First-principles data

elementary step Mo(acac)2* + O* → Mo(CH₃C(O)CC(CH₃)O)(acac)* + OH* over Mo(110), acac: acetylacetonate | rev-vdW-DF2 (remark: this method puts whole depositions too far uphill) | energy of reaction with all species adsorbed separately 0.52 eV
dissociation of adsorbed CH₃C(C)CHC(C)CH into adsorbed CH₃C(C)CHC(C)C and H on Ru(0001) | rev-vdW-DF2 (remark: not checked against measurements) | energy of reaction with all species adsorbed separately -0.01 eV
the reaction CH2C* → CH2* + C* on Si-terminated tetragonal WSi2(112) | optB88-vdW//rev-vdW-DF2 (remark: not checked against measurements; the surface itself rearranges) | energy of reaction with all species adsorbed separately 0.56 eV
amorphous SiO2 with 4.1 OH per nm², carrying the product of O-H* + MoO2Br2 → O-MoO2Br* + HBr, reaction MoO2Br* + H2 → MoHOBr(OH)*, 1.45 nm² cell | HSE06-D3(BJ)//r2SCAN+rVV10 (remark: not checked against measurements; one patch of a glass that a learned potential made; the slab has a lower form) | reaction energy to the adsorbed products, relative to the separated reactants -0.14 eV